DFT results

Li2Ag (P6/mmm); GGA-PBEsol (remark: without LO-TO splitting); maximum zone-center phonon frequency (no LO-TO splitting) 408 cm^-1
WC-type niobium nitride; LAK; electronic DOS in a window of about ±0.2 eV centered on the Fermi energy 0.057 states/eV per atom
tetragonal ordered Ba₀.₅Ca₀.₅ZrO₃ (P4/mmm, tetragonal); GGA-PBE; calculated VBM–CBM gap 3.20 eV
monoclinic ordered Cd₀.₆Hg₀.₄S₀.₄Te₀.₆ (Cm, monoclinic), biaxially strained by +3% in the (001) plane; Stillinger-Weber (force field); V/N 30.9 Å3/atom